Simulation summary

4H-SiC:Be (P63mc, [Be] = 3.0×10²¹ cm⁻³, 6.25% of C sites) (uncharged dopants in a regular array, each on a quasi-cubic site next to 4 silicon atoms, r2SCAN lattice as before doping, 3m symmetry at the dopant, SOC ignored) was studied in HSE06 on r2SCAN geometries (remark: not checked against measurements; another form is close in energy, and other methods may prefer it), where its M_tot per dopant equals 0.22 μB, its atom-resolved magnetic moment M(Be) equals 0.05 μB and its magnetic moment on the neighbours of Be equals 0.04 μB.
A defect pair of sodium substituting for zinc and fluorine substituting for oxygen (Na_Zn–F_O) in wurtzite ZnO in #186 (charge 0, Cs symmetry, local vibrational mode: the 2nd highest of 2, in a phonon gap) was studied in r2SCAN, where its kinetic energy distribution (KED) fraction for the F atom in the defect equals 0.82, its greater of the fractional contributions to the mode kinetic energy from the 2 Zn neighbours 2.10 Å away from the F of the defect equals 0.04, its lesser of the fractional contributions to the mode kinetic energy from the 2 Zn neighbours 2.10 Å away from the F of the defect equals 0.04 and its angle between the c axis and the displacement of the defect F atom equals 89 degrees.
Within r2SCAN, an O atom (bonded to 2 In and 1 Zn; 3.83 Å from the defect) at an O vacancy holding one H (charge +1; as H on metal; the missing O was bonded to 3 In; nearest metals In at 2.1 Å, In at 2.2 Å, In at 2.6 Å, Ga at 2.7 Å and Ga at 3.2 Å) in amorphous In-Ga-Zn oxide (In:Ga:Zn = 2:1:3) (remark: not checked against measurements; a learned potential made the glass; without the cell's charged background, about 0.2 eV higher per unit of positive charge; with the core hole its sign may differ) is found to have an O 1s XPS binding energy shift (initial-state approximation) referenced to the mean of all O sites in the defect-free film of 0.37 eV and an O 1s BE shift (initial state only, same atom, defective minus pristine) of 0.12 eV.
Within r2SCAN+rVV10, the reaction O-H* + GeCl4 → O-GeCl3* + HCl (first ligand exchange) on hydroxylated m-HfO2(-111) with 2.3 terminal and 2.3 bridging OH per nm² (calculated in a cell of 1.31 square nanometers) (remark: other bonds change too) is found to have a theoretical E_LUMO − E_HOMO of the thin slab after the step (surface states counted, any volatile product removed) of 3.54 eV.
Within CCSD(T)//ωB97X-D3(BJ), the gas-phase dissociation InMe2(iBu) → InMe2 + iBu (remark: not checked against measurements) is found to have a ΔE_diss(0 K) of 2.64 eV.
Within HISS, V_O near the a-SiO2/a-InGaZnO4 interface, model 2 (0.5 Å into the amorphous InGaZnO4 from interface 2, total charge 0, reaction: the O vacancy + H2 → 2 H on its cations) (remark: one path at one site in one model; not checked against measurements) is found to have a relative energy of the initial state (zero: separated neutral site and H2 gas molecule) of 0.40 eV, an apparent reaction barrier measured from the isolated neutral site and gaseous H2 of 1.67 eV and a formation energy of the final state from the neutral site and gas-phase H2 of -0.57 eV.
Within r2SCAN, gold at the coincidence-lattice interface of copper (111) with the (0001) face of β-phase Si3N4 (one impurity atom per 0.50 nm², near-coincidence match of 9:1 surface cells, in-plane rotation 0°, misfit accommodated by straining Si3N4 -0.3% and -0.3%) (remark: this method missed its lab check; an idealized interface, with no sites tried inside the Si3N4; the fracture surfaces are metastable; may not be fully relaxed; the conductor would break within itself first; includes a transfer of charge that parted faces wouldn't have) is found to have a change in ideal work of separation per unit area on solute segregation, solute remaining on the Si3N4 surface of 0.29 J/m^2.
gaseous ScCl3(NHMe2) (name: trichloro(dimethylamine)scandium) was studied in binary-encounter-Bethe (BEB) theory on G0W0 levels//ωB97X-D3(BJ) (remark: not checked against measurements), where its electron-impact total ionization cross section (TICS) at 100 eV equals 21.4 Å², its electron-impact total ionization cross section (TICS) at 200 eV equals 16.7 Å², its electron-impact total ionization cross section (TICS) at 500 eV equals 9.69 Å² and its electron-impact total ionization cross section (TICS) at 1000 eV equals 5.84 Å².